Computed values

compound	symmetry	system	functional	remark	result
Pmn21 Cu2MgSiS4(010) on R-3m Bi2Te3(0001)	-	-	r²SCAN+rVV10 with HSE06 band edges	-	valence band offset (Cu₂MgSiS₄ relative to Bi₂Te₃) -0.70 eV; conduction band offset (Cu₂MgSiS₄ relative to Bi₂Te₃) 2.33 eV
AgBi₂RhO₆	R3, no. 146	-	DFT (r2SCAN)	-	root mean square atomic displacement (O, ∥ c, 298 K) 0.110 Å; √⟨u_⊥c²⟩ of O at 298 K 0.100 Å
film of Zn on Ga₂AsSb (001)	-	-	DFT (r2SCAN)	-	interfacial energy γ 0.53 J m-2
Ta₆VOs	I4/mmm, no. 139	osmium-189 Mössbauer spectra	DFT (r2SCAN)	-	eQV_zz(Os) -1.32 mm/s; EFG Vzz (Os) -1.86 ×10²¹ V/m²; osmium electric field gradient (EFG) asymmetry parameter 0.00
ZnWN₂	P6₃/mmc, no. 194	-	r²SCAN + SOC	The undoped crystal's own electrons and holes change the coefficient by 10 μV/K or more up to 10¹⁸ per cm³ at 600 K and up to 10¹⁹ at 900 K, and the second set's often at heavier doping and lower temperature too. Those values, of which some even have their sign reversed, hang on the gap, and on giving electrons and holes the same relaxation time. r2SCAN usually makes a gap too narrow. HSE06 gives these bands a gap of 0.95 eV	intrinsic a-axis conductivity normalised by the relaxation time τ at 300 K 0.00019 ×10¹⁸ per Ω m s
NbMnPt2	P4/mmm	-	DFT (r2SCAN)	-	EFG Vzz (Nb) 0.43 ×10²¹ V/m²; magnitude of CQ(Nb) 3.34 MHz; highest-frequency Nb NQR line 0.556 MHz
Cu₂HgSiSe₂S₂	C2, no. 5	-	GW (G0W0@r²SCAN)	-	calculated band gap 1.1 eV
IrAu₂Sn₆	Immm, no. 71	iridium-193 Mössbauer spectra	DFT (r2SCAN)	-	quadrupole splitting ΔEQ of Ir -0.19 mm/s; EFG Vzz (Ir) -1.21 ×10²¹ V/m²; iridium electric field gradient (EFG) asymmetry parameter 0.47
CdGa₄Bi₄S	R3m, no. 160	-	r²SCAN+rVV10	-	DOS at EF with SOC 0.02 per eV per atom
TaCoAu	I4mm, no. 107	-	DFT (r2SCAN)	-	EFG Vzz (Au) -12.3 ×10²¹ V/m²; gold electric field gradient (EFG) asymmetry parameter 0.09; magnitude of CQ(Au) 163 MHz; highest-frequency Au NQR line 81.6 MHz
Zn (0001) deposited on Ca-ended CaZrO₃ (010)	-	-	r²SCAN+rVV10	this method failed a lab check: a work of adhesion's change between two substrates	Young–Dupré contact angle 83 degrees
Zr₆BCl₁₄	Cmce, no. 64	-	hybrid DFT (HSE06)	-	calculated smallest direct band-gap energy Eg,dir 0.60 eV
rhombohedral Cs₂O (0001)/orthorhombic BiF₃ (101) heterojunction	-	-	r²SCAN+rVV10 with HSE06 band edges	this method missed its lab check	conduction band offset (Cs₂O relative to BiF₃) 2.24 eV
V₃Fe₂Pt₃	Immm, no. 71	-	r²SCAN + SOC	-	magnetocrystalline energy 0.49 meV per magnetic atom
BaHgGa₂Br₈	R-3, no. 148	-	r²SCAN+rVV10	-	magnitude of CQ(Hg) 2.33 MHz; highest-frequency Hg NQR line 1.17 MHz
stannite-type Cu₂CdSnSe₄	-	Sn-on-Cu antisite defect (Sn(Cu))	hybrid DFT (HSE06)	further charges may be stable	(3+/2+) thermodynamic transition level above the valence band edge 0.07 eV; (3+/2+) thermodynamic transition level below the conduction band edge 0.54 eV; (2+/+) thermodynamic transition level above the valence band edge 0.19 eV; (2+/+) thermodynamic transition level below the conduction band edge 0.42 eV; (+/0) thermodynamic transition level above the valence band edge 0.61 eV; (+/0) thermodynamic transition level below the conduction band edge 0.00 eV
Sc₂PtSi	P2₁/m, no. 11	-	DFT (r2SCAN)	-	EFG Vzz (Pt) 41.8 ×10²¹ V/m²; platinum electric field gradient (EFG) asymmetry parameter 0.14
Sr₅In₃	I4/mcm, no. 140	-	DFT (r2SCAN)	-	perceptual lightness L* 83; a* coordinate in CIELAB color space -9; CIE b* 12; C* 15
SrIrF₆	R-3, no. 148	-	DFT (r2SCAN)	-	absolute local spin moment on Ir including SOC 0.09 Bohr magnetons; total spin moment M_spin with spin–orbit coupling (SOC) 0.18 μB per formula unit
LiTaF₆	R-3, no. 148	Hf at the Ta position (Hf(Ta))	r²SCAN with HSE06 band edges	further charges may be stable	(0/-) thermodynamic transition level above the valence band edge 3.98 eV; (0/-) thermodynamic transition level below the conduction band edge 4.64 eV
Na₃CeNp₂N₆	C2/m, no. 12	-	DFT (r2SCAN)	-	distance to the convex hull 6 meV atom⁻¹
Cu₃VTeS₃	R3m, no. 160	conduction-band electrons	HSE06 + SOC	-	thermoelectric power (TEP) at 600 K with doping of 1e+18 per cubic centimetre -791 μV/K; thermoelectric power (TEP) at 600 K with doping of 1e+19 per cubic centimetre -593 μV/K; thermoelectric power (TEP) at 600 K with doping of 1e+20 per cubic centimetre -395 μV/K; thermoelectric power (TEP) at 600 K with doping of 1e+21 per cubic centimetre -203 μV/K
Ni6AuZnN2	Fm-3m	-	DFT (r2SCAN)	-	Curie temp. 5.1 K; mean-field transition temperature TMF 5.4 K; Weiss constant θ 5.4 K; width of the magnon spectrum 55 meV
Na₂CrF₈	C2/m, no. 12	-	DFT (r2SCAN)	-	Nc at 300 K 1.5e+21 cm^-3; exchange splitting between the conduction band minima of the two spin channels 0.80 eV